First-principles data

| compound | symmetry | case | functional | ionization energy [eV] |
|---|---|---|---|---|
| MoGaCa2O6 (001) | P21/c | outermost layer 2 O, subsurface GaMo, from the bulk band edges | HSE | 5.36 |
| Mg2TaN3 | Cmc21 | (110) surface, ending in MgN over MgTaN, from the bulk band edges | r²SCAN | 5.10 |
| CoLaSeO6 (10-10) | P312 | outermost layer LaO2, subsurface Se, from the bulk band edges | r2SCAN+U | 4.49 |
| Na2MnN4H8 (10-1) | P21/c | outermost layer H, subsurface H (out of NaNH), NH2 (out of NaN3H3), H, NaN2H (out of NaN3H3), NaN (out of NaNH) and Mn, from the bulk band edges | r²SCAN | 3.56 |